First-principles data

BaPdP (P-6m2) / r2SCAN-L / DOS within ~0.2 eV of E_F 0.567 states/eV per atom / mean magnitude of the group velocity on the Fermi surface 4.702 10⁵ m/s